Calculations on adsorbed SiF2 on clean NiAl(110) (coverage 1.08 per nm², intact) with vdW-DF2 yield a shortest bond from adsorbate Si to surface Ni of 2.29 Å.
Calculations on SiH3(NiPr2) adsorbed on the clean NiSi(010) surface, indexed in the Pnma setting with b shortest (coverage 0.89 per nm², intact) with rev-vdW-DF2 (remark: may include a relaxation of the slab itself; the thin slab distorts; the surface is metastable, as it has a lower form) yield a shortest bond from adsorbate Si to surface Ni of 2.22 Å.
With rev-vdW-DF2, we obtain for SiH3(NMe2) adsorbed on bare Ni(111) (coverage 1.20 per nm², reacted: split into SiC2H8N (on Ni) and H (on Ni), 1 Si-H bond opened) a shortest bond from adsorbate Si to surface Ni of 2.20 Å.
Calculations on SiH3SiHSiH3 adsorption on Ni-terminated δ-Ni2Si(100), axes ordered b < a < c with rev-vdW-DF2 (remark: a bond is so stretched that an adsorbate may be little more than its pieces; some starts fell apart, so it may be short-lived) yield a shortest bond from adsorbate Si to surface Ni of 2.28 Å, a shortest bond from adsorbate H to surface Ni of 1.54 Å, a shortest bond from adsorbate Si to surface Si of 2.64 Å, a longest Si-H bond length within the adsorbate of 1.77 Å and a Si-Si bond length within the adsorbate of 2.50 Å.